## cubic AuGe2 in Fm-3m, #225, (311) surface, slab thickness = 5.6 Å
LDA results
vacuum work function: 4.65 eV

## TiMgSnTe4, nanosheet
r²SCAN results
remark: doubtful
vacuum work function: 5.06 eV

## orthorhombic Nb2AsP in Imm2, #44, (100) surface, slab thickness = 6.7 Å
PW91 results
vacuum work function: 4.38 eV

## L11 CuNi, (11-20) surface, slab thickness = 3.7 Å
BLYP results
vacuum work function: 3.99 eV